formula	symmetry	case	method	remark	result
WN	P63/mmc	-	r²SCAN	-	density of states within about 0.2 eV of the Fermi level 0.499 states/eV per atom
tantalum cobalt boride (Ta<sub>2</sub>Co<sub>6</sub>B)	Fm-3m, no. 225	magnetic ordering: ferromagnetic	GGA-PBEsol	-	lattice constant a 7.345 Å; density 12.17 g/cm³; mean distance to the nearest neighbour 2.066 Å
RbKC<sub>2</sub>O<sub>2</sub>	Cmcm, no. 63	-	HSE	-	longest distance from O to its first shell of neighbours 1.299 Å
BaAg2Si	P63/mmc	-	vdW-DF3-opt2	-	density of states within about 0.2 eV of the Fermi level 0.434 states/eV per atom
Mn<sub>3</sub>NbZn<sub>8</sub> intermetallic	P3m1, no. 156	external pressure of 15 GPa	LDA	doubtful: the result may owe much to the strain of another method's geometry	magnetic moment 0.6 μB/atom
RhAl<sub>2</sub> intermetallic	Fm-3m, no. 225	-	RPA@r2SCAN	-	formation energy -0.7 eV/atom
TiFe<sub>3</sub>Al<sub>2</sub> intermetallic	P4/mmm, no. 123	-	r2SCAN-L	doubtful: it includes the strain energy of another functional's geometry	formation energy -0.4 eV/atom
hafnium titanium zirconium silicide (HfTiZr<sub>4</sub>Si<sub>4</sub>)	P4/m, no. 83	+2% biaxial strain in (001), no Poisson relaxation	rev-vdW-DF2	-	density of states within about 0.2 eV of the Fermi level 0.916 states/eV per atom
NbSe<sub>2</sub>Cl<sub>2</sub>	-	2D sheet, uniaxially strained in-plane by +2%, normal to a shortest lattice vector, remaining dimensions unchanged	GGA-PBEsol	-	electron effective mass 1.73 m_e
Ge<sub>2</sub>TeS<sub>3</sub>	C2, no. 5	+0.5% strain applied along the [010] axis	HSEsol	-	computed smallest direct gap 2.689 eV; median energy of the optical transitions 5.966 eV
TiMnFePt intermetallic	F-43m, no. 216	+2.25% biaxial strain in (001), no Poisson relaxation	GGA-PBEsol	-	magnetic moment 1.2 μB/atom
Mn<sub>2</sub>Pt<sub>5</sub>Co intermetallic	P3m1, no. 156	+3% biaxial strain in (0001), no Poisson relaxation	MACE-MPA-0 (machine-learned potential)	-	energy relative to the unstrained cell 32.05 meV/atom; mean in-plane stress, positive in tension 10.84 GPa
Ni<sub>3</sub>Al intermetallic	Cmmm, no. 65	-	LDA	doubtful	mean Fermi velocity 2.359 10⁵ m/s
zirconium vanadium germanide (ZrVGe)	I4/mmm, no. 139	-	GGA-PBEsol	-	density of states within about 0.2 eV of the Fermi level 0.575 states/eV per atom
InB<sub>7</sub>P<sub>6</sub>As<sub>2</sub>	P3m1, no. 156	ε<sub>biax</sub> = +0.8% in the (0001) plane	r2SCAN+D3(BJ)	-	lattice constant a 3.202 Å; lattice constant c 24.79 Å; density 3.971 g/cm³; mean distance to the nearest neighbour 2.021 Å; shortest distance from P to its first shell of neighbours 1.946 Å; longest distance from P to its first shell of neighbours 1.979 Å
sodium cadmium bromide (Na<sub>2</sub>CdBr<sub>4</sub>)	Cmmm, no. 65	-0.75% strain applied along the [001] axis	LDA	doubtful	hole mass (harmonic mean over directions) 1.759 m_e